First-principles data

[DFT (r2SCAN)] K2Lu(CO3)(PO4) (No. 11): minimum C–O interatomic distance = 1.24 Å, minimum P–O interatomic distance = 1.54 Å, minimum Lu–O interatomic distance = 2.18 Å, minimum K–O interatomic distance = 2.58 Å
[DFT (r2SCAN)] DyFe2Si2 (I4/mmm): shortest Si–Si distance = 2.38 Å, minimum Fe–Si interatomic distance = 2.39 Å, minimum Dy–Si interatomic distance = 2.97 Å
[DFT (r2SCAN)] NdPtAl (Pnma): minimum Pt–Al interatomic distance = 2.60 Å, minimum Nd–Pt interatomic distance = 2.92 Å
[DFT (r2SCAN)] CrPTe (No. 198): minimum Cr–P interatomic distance = 2.48 Å, minimum P–Te interatomic distance = 2.50 Å
[DFT (r2SCAN)] Nb2Te (niobium telluride) (No. 12): shortest Nb–Nb distance = 2.77 Å, minimum Nb–Te interatomic distance = 2.79 Å
[r2SCAN+rVV10] Cm2CBr2 (No. 164): Cm–C nearest-neighbor distance = 2.60 Å, Cm–Br nearest-neighbor distance = 2.96 Å
[DFT (r2SCAN)] Co3Al intermetallic (No. 59): shortest Co–Co distance = 2.42 Å, minimum Co–Al interatomic distance = 2.46 Å
[DFT (r2SCAN)] NiRu3Al4 intermetallic (No. 47): minimum Ru–Al interatomic distance = 2.49 Å, minimum Ni–Al interatomic distance = 2.56 Å